DFT results

Si (Fd-3m), ordered alloy with B on 1 of 16 Si sites, neutral Si15B cell of symmetry F-43m, in shear on (111) along [11-2], other stresses relaxed; RPBE; τ$_{true}$ at shear strain γ = 1.4% 0.65 GPa; τ$_{true}$ at shear strain γ = 3.5% 1.60 GPa; τ$_{true}$ at shear strain γ = 7% 3.12 GPa; τ$_{true}$ at shear strain γ = 10.5% 4.54 GPa; τ$_{true}$ at shear strain γ = 14% 5.80 GPa; τ$_{true}$ at shear strain γ = 17.5% 6.85 GPa